First-principles data

Crystal, Symmetry, Case, Method, Remark, Result
osmium, "P6_3/mmc, no. 194", "lithium diffusion by exchange with a vacancy, substituting for Os, as a complex with a vacant Os site", r2SCAN meta-GGA, -, "net atomic charge of Li from Bader analysis, lowest-energy state 0.84 e; magnetic moment of the lithium atom in the minimum-energy configuration 0 μ_B; ΔV_rel (ground state) -5.3 Å3; minimum Li-Os distance in the ground state 2.66 Å"
platinum dialuminide, "Fm-3m, no. 225", "lithium diffusion by exchange with a vacancy, substituting for Al, as a complex with a vacant Al site", r2SCAN meta-GGA, -, q_Bader(Li) at the transition state 0.85 e; m_Li at the TS 0 μ_B; relaxation volume ΔV_rel at the transition state -4.6 Å3; shortest Li-Pt interatomic distance at the saddle point 2.58 Å; shortest Li-Al interatomic distance at the saddle point 2.87 Å
gallium phosphide, "F-43m, no. 216", "Li interstitial at the (111) coherent twin boundary, ortho-twin, in the +1 charge state", r2SCAN (VASP), a relaxation didn't converge, "Bader charge of Li at the lowest-energy site in the fault 0.9 e; d_min(Li–P) at the minimum-energy site in the fault 2.398 Å; net atomic charge of Li from Bader analysis, far from the fault 0.9 e; minimum Li–P distance far from the fault plane 2.399 Å"
zincblende zinc selenide, "F-43m, no. 216", "pair made of a lithium-for-zinc substitution and a lithium-for-zinc substitution (Li_Zn–Li_Zn), charge 0, atom: Li with 3 Se at 2.43 to 2.45 Å, part of the defect", r2SCAN meta-GGA, -, QTAIM atomic charge of Li in the ground state 0.85 e